Within HSE06 ΔSCF on r2SCAN+rVV10 geometries, a surface O atom (bonded to Si, and to Hf of the adsorbate; 0.4 Å below the adsorbate-free surface's top heavy atom) beside the adsorbed product of the step O-Hf(NEtMe)3* + O → O-HfO(NEtMe)2* + NEtMe (earlier: Hf(NEtMe)4 binds at O-H and loses NEtMe as HNEtMe) on (101) surface of α-cristobalite SiO2 with a single-silanol density of 4.9 nm⁻² (coverage 0.61 per nm²) (remark: its lab check passed, but had no case like this; the product may have lower forms) is found to have a BE(O 1s) relative to E_vac of the surface prior to adsorption (single-line experimental calibration) of 536.58 eV and a ΔBE(O 1s) vs. the substrate peak of -1.37 eV. Within r2SCAN ΔSCF on r2SCAN+rVV10 geometries, a surface O atom (bonded to 2 Hf, and to Zr of the adsorbate; 0.1 Å above the adsorbate-free surface's top heavy atom) beside the adsorbed product of the step ZrCl4 → ZrCl3* + Cl* on clean m-HfO2(-111) (coverage 0.76 per nm²) (remark: its lab check passed, but had no case like this; the product may have lower forms) is found to have a BE(O 1s) relative to E_vac of the surface prior to adsorption (single-line experimental calibration) of 535.75 eV, a ΔBE(O 1s) vs. the substrate peak of 0.26 eV, an initial-state component of the O 1s binding energy shift with respect to the substrate line of 0.23 eV and a final-state contribution to the O 1s core-level shift relative to the substrate peak of 0.03 eV.